Simulation summary

Task: estimate the DFT-r2SCAN result for Co2 O3 (Ia-3).
Answer: density 6.338 g/cm³, mean distance to the nearest neighbour 1.855 Å, lattice constant a 8.859 Å and mean distance from the Co site to its 6 nearest neighbours 1.910 Å
In experiments on Co2 O3 (phase not stated), the density is 5.18 g/cm³ (given as specific gravity).

Task: estimate the PET-OMAD-S (machine-learned potential) result for Cu3Ti-type Cu3Sn (-2.4% uniaxial strain along [010]).
Answer: energy relative to the unstrained cell 2.998 meV/atom and uniaxial stress, positive in tension -3.084 GPa

Task: estimate the rev-vdW-DF2 result for fergusonite LuNbO4 (-2% uniaxial strain along [010]).
Answer: theoretical smallest direct gap 3.764 eV

Q: What does DFT-r2SCAN give for Ba1 Ge2 Rh3 (P6/mmm)?
A: The density is 8.941 g/cm³, the mean distance to the nearest neighbour is 2.647 Å, the lattice constant a is 5.886 Å, the lattice constant c is 3.660 Å and the mean distance from the Ge site to its 6 nearest neighbours is 2.497 Å.

Task: estimate the PET-OMat-S (machine-learned potential) result for La3 N2 Pb1 (I4/mmm).
Answer: volume 24.9 Å³/atom

Q: What does DFT-r2SCAN give for hexagonal La2O3 (P-3m1) (+1.8% shear strain between [11-20] and [1-100])?
A: The theoretical smallest direct gap is 4.365 eV.
In experiments on La2O3 (C-form, Ia-3), the optical gap is 5.6 eV (film, onset of strong absorption, UV absorption edge).

Task: estimate the PET-OMat-S (machine-learned potential) result for Al2 Cu1 Ir4 Mn1 (P4/mmm).
Answer: shear modulus (Hill average) 100.3 GPa, Young's modulus (Hill average) 262.0 GPa, elastic constant C11 384.4 GPa, elastic constant C12 105.2 GPa, elastic constant C13 182.6 GPa and elastic constant C33 312.0 GPa

Task: estimate the DFT-r2SCAN result for Au4 V1 (C2/m) (+3.6% shear strain between [010] and [100]).
Answer: net moment 0.00 μB/atom
Measurements on unstrained Au4 V1 (phase not stated) find a saturation moment per atom of 0.166 μB (4.2 K, at 44 kOe, ordered by annealing under compression).